Computed values

Compound  Symmetry  System  Theory  Electron affinity (EA) [eV]
AsCa2H(100)  P4/nmm  10.9 Å film  PBEsol  1.9